DFT results

WRhB (space group Cmcm) by r2SCAN => reflectance at 450 nm 58 %, reflectance at 550 nm 58 %, reflectance at 633 nm 63 %, reflectance at 650 nm 64 %
Y4MgAg5 (space group P4/mmm) by r2SCAN => reflectance at 450 nm 46 %, reflectance at 550 nm 53 %, reflectance at 633 nm 57 %, reflectance at 650 nm 58 %
Ti₂GaN (space group R3m) by r2SCAN => reflectance at 450 nm 51 %, reflectance at 550 nm 49 %, reflectance at 633 nm 49 %, reflectance at 650 nm 49 %
PtHg₄ (space group Im-3m) by r2SCAN => reflectance at 450 nm 50 %, reflectance at 550 nm 63 %, reflectance at 633 nm 66 %, reflectance at 650 nm 66 %
Ca2Ir4Ge3Sb (space group P-4m2) by r2SCAN => reflectance at 450 nm 45 %, reflectance at 550 nm 55 %, reflectance at 633 nm 60 %, reflectance at 650 nm 61 %
Ti₅RhIr₄ (space group P4/mmm) by r2SCAN => reflectance at 450 nm 54 %, reflectance at 550 nm 54 %, reflectance at 633 nm 53 %, reflectance at 650 nm 53 %
Mg₄Pd₅Au₄ (space group I4/m) by r2SCAN => reflectance at 450 nm 55 %, reflectance at 550 nm 61 %, reflectance at 633 nm 66 %, reflectance at 650 nm 67 %
HfCr₃Ge₂ (space group P6₃/mmc) by r2SCAN => reflectance at 450 nm 50 %, reflectance at 550 nm 54 %, reflectance at 633 nm 54 %, reflectance at 650 nm 54 %